Compound; Space group; measured; Method; Remark; Result
CsIn3F10; Pmma; -; hybrid DFT (HSE06); -; "electronic permittivity 2.25; refractive index 1.50; birefringence 0.018; reflectance below the gap 0.040; electronic polarisability 15.2 Å³ per formula unit"
AuRu(PO4)2; P-1, triclinic; -; hybrid DFT (HSE06); -; "electronic permittivity 4.43; refractive index 2.10; birefringence 0.304; reflectance below the gap 0.126; electronic polarisability 19.5 Å³ per formula unit"
SrBiCuOSe2; P21/m, monoclinic; -; DFT (r2SCAN); -; "electronic permittivity 9.10; ionic permittivity 19.6; refractive index 3.02; birefringence 0.950; reflectance below the gap 0.252; electronic polarisability 22.9 Å³ per formula unit"
YPSe2S2; P-1; -; r2SCAN and r2SCAN+rVV10; -; "electronic permittivity 5.57; ionic permittivity 3.06; refractive index 2.36; birefringence 0.338; reflectance below the gap 0.164; electronic polarisability 21.5 Å³ per formula unit"
C5H9DyN2O8; C2221; -; hybrid DFT (HSE06); -; "electronic permittivity 2.42; refractive index 1.55; birefringence 0.068; reflectance below the gap 0.047; electronic polarisability 19.5 Å³ per formula unit"
TlPrTe2; R-3m, rhombohedral; -; r2SCAN and r2SCAN+rVV10; -; "electronic permittivity 9.08; ionic permittivity 11.4; refractive index 3.01; birefringence 0.000; reflectance below the gap 0.252; electronic polarisability 25.3 Å³ per formula unit"
K2NaGaP2; Ibam, orthorhombic; -; hybrid DFT (HSE06); -; "electronic permittivity 5.64; refractive index 2.37; birefringence 0.348; reflectance below the gap 0.166; electronic polarisability 21.7 Å³ per formula unit"
Sr2Zr3O8; C2/m, monoclinic; -; DFT (r2SCAN); -; "electronic permittivity 3.65; ionic permittivity 12.3; refractive index 1.91; birefringence 0.194; reflectance below the gap 0.098; electronic polarisability 22.4 Å³ per formula unit"
gadolinium oxytelluride; I4/mmm, tetragonal; -; hybrid DFT (HSE06); -; "electronic permittivity 6.22; refractive index 2.49; birefringence 0.278; reflectance below the gap 0.183; electronic polarisability 15.0 Å³ per formula unit"
Ba2NbWO6; Fm-3m, cubic; -; hybrid DFT (HSE06); -; "electronic permittivity 8.98; refractive index 3.00; birefringence 0.000; reflectance below the gap 0.250; electronic polarisability 24.1 Å³ per formula unit"
CuC6N2H4SCl; Ima2, orthorhombic; -; r2SCAN and r2SCAN+rVV10; -; "electronic permittivity 4.53; ionic permittivity 1.42; refractive index 2.13; birefringence 0.776; reflectance below the gap 0.130; electronic polarisability 22.5 Å³ per formula unit"
BaSrMgAs2; Cmc21, orthorhombic; -; hybrid DFT (HSE06); -; "electronic permittivity 7.74; refractive index 2.78; birefringence 0.069; reflectance below the gap 0.222; electronic polarisability 25.0 Å³ per formula unit"
brownmillerite Sr2ScGaO5; -; -; DFT (r2SCAN); -; "electronic permittivity 3.65; ionic permittivity 12.0; refractive index 1.91; birefringence 0.033; reflectance below the gap 0.098; electronic polarisability 14.3 Å³ per formula unit"
wesselsite (strontium copper tetrasilicate); -; refractive index 1.588 (at 589 nm, least principal value); r2SCAN and HSE06; -; "electronic permittivity 2.57; ionic permittivity 3.16; refractive index 1.60; birefringence 0.049; reflectance below the gap 0.053; electronic polarisability 17.5 Å³ per formula unit"
antifluorite rubidium(I) oxide; -; -; hybrid DFT (HSE06); -; "electronic permittivity 2.97; refractive index 1.72; birefringence 0.000; reflectance below the gap 0.071; electronic polarisability 7.09 Å³ per formula unit"
smithsonite (zinc(II) carbonate); -; refractive index 1.7, size of the birefringence 0.228 (smithsonite, at 589 nm); DFT (r2SCAN); -; "electronic permittivity 3.24; ionic permittivity 6.44; refractive index 1.80; birefringence 0.225; reflectance below the gap 0.081; electronic polarisability 4.76 Å³ per formula unit"
AgAuF6; P312, trigonal; -; DFT (r2SCAN); -; "electronic permittivity 9.43; ionic permittivity 3.96; refractive index 3.07; birefringence 0.635; reflectance below the gap 0.259; electronic polarisability 20.7 Å³ per formula unit"
WMoS4; Cmm2, orthorhombic; -; hybrid DFT (HSE06); -; "electronic permittivity 10.6; refractive index 3.25; birefringence 1.426; reflectance below the gap 0.281; electronic polarisability 20.0 Å³ per formula unit"
MgTiN2; R-3m, rhombohedral; -; DFT (r2SCAN); has imaginary modes; "electronic permittivity 9.98; refractive index 3.16; birefringence 0.792; reflectance below the gap 0.270; electronic polarisability 6.99 Å³ per formula unit; highest polar longitudinal frequency 710 cm-1"
lead(II) perrhenate; P31m, trigonal; -; DFT (r2SCAN); -; "electronic permittivity 3.64; ionic permittivity 9.66; refractive index 1.91; birefringence 0.105; reflectance below the gap 0.098; electronic polarisability 19.4 Å³ per formula unit"
Ba2PdCrO6; P-3m1; -; r2SCAN+U and HSE06; has imaginary modes; "electronic permittivity 4.84; refractive index 2.20; birefringence 0.624; reflectance below the gap 0.141; electronic polarisability 19.0 Å³ per formula unit; highest polar longitudinal frequency 666 cm-1"
dibismuth trisulfate; R-3c, rhombohedral; -; hybrid DFT (HSE06); -; "electronic permittivity 2.73; refractive index 1.65; birefringence 0.031; reflectance below the gap 0.060; electronic polarisability 25.8 Å³ per formula unit"
GdVO3; P-1, triclinic; -; r2SCAN+U and HSE06; -; "electronic permittivity 4.45; ionic permittivity 12.8; refractive index 2.11; birefringence 0.111; reflectance below the gap 0.127; electronic polarisability 8.02 Å³ per formula unit"
Li3BN2; P21/c; -; DFT (r2SCAN); -; "electronic permittivity 3.54; ionic permittivity 6.09; refractive index 1.88; birefringence 0.149; reflectance below the gap 0.094; electronic polarisability 6.09 Å³ per formula unit"